Simulation summary

Q: What does ωB97X-D3(BJ) give for gaseous TiH(iPr)3⁻ (doublet, anion of: hydridotriisopropyltitanium)?
A: The lowest Hirshfeld spin population on one isopropyl ligand is 0.02 and the highest Hirshfeld spin population on one isopropyl ligand is 0.03.